Within r²SCAN+U, AgCr2O8Y (#82) is found to have a shear modulus of 40 GPa and a Young's modulus E of 107 GPa.